Simulation summary

Al₂Ga₃N₃O₃ [Pmm2] / MS0 / E_form -1.6 eV per atom
Zr₂B [R3m] / r2SCAN / E_form -0.5 eV per atom
W₃Ta₂C₅ [P-6m2] / PBEsol / E_form -0.3 eV per atom
PbCd₃TeSSe₂ [Cm] / PBEsol / E_form -0.4 eV per atom
Ge4TeSSe6 [P3m1] / HSE06 (remark: doubtful: it includes the strain energy of another functional's geometry) / E_form 0.0 eV per atom
TiSn [P6₃/mmc] / r2SCAN / E_form -0.2 eV per atom
Mg₄TeS₂Se [Pmm2] / optB88-vdW (remark: doubtful: it includes the strain energy of another functional's geometry) / E_form -1.4 eV per atom
Mg₂Cd₂HgTe₅ [R3m] / PET-OMAD-S (machine-learned potential) / E_form -0.5 eV per atom
Co₄MnFe₃ [Im-3m] / r²SCAN+rVV10 / E_form -0.3 eV per atom
Ni₃In₂Sn [R32] / HSE06 / E_form -0.1 eV per atom
LaYSn₂ [Amm2] / SevenNet-l3i5 (machine-learned potential) / E_form -0.8 eV per atom
Ca₂InGaN₂ [P4mm] / PET-OMat-S (machine-learned potential) / E_form -0.7 eV per atom
Zn₂PtAg [P4/mmm] / LAK (remark: doubtful: it includes the strain energy of another functional's geometry) / E_form -0.3 eV per atom
Ti6AlSb2 [P-62m] / HSE06 (remark: doubtful: it includes the strain energy of another functional's geometry) / E_form -0.5 eV per atom
GaAl2P2N [Imm2] / mBEEF / E_form -0.6 eV per atom
Cu2GaAlS2Se2 [C2] / r2SCAN / E_form -0.8 eV per atom
HfSn3O8 [P2] / r²SCAN+D3(BJ)-ATM (remark: doubtful: it includes the strain energy of another functional's geometry) / E_form -2.4 eV per atom
Y₂Si₂CN₆ [Immm] / SG4 (remark: doubtful: it includes the strain energy of another functional's geometry) / E_form -0.8 eV per atom
NbVC [P4/nmm] / WC (remark: doubtful: it includes the strain energy of another functional's geometry) / E_form -0.5 eV per atom
WV₃C₄ [Amm2] / HSE06 / E_form 0.1 eV per atom
AgCuCdSnTe₄ [I-4] / PBEsol / E_form -0.2 eV per atom
Rb₂SeO₂F₄ [I4/mmm] / r²SCAN+D3(BJ) / E_form -2.0 eV per atom
CdPtF₆ [R-3] / PBEsol / E_form -1.7 eV per atom
Al₅PAs₄ [I-4m2] / PBEsol / E_form -0.5 eV per atom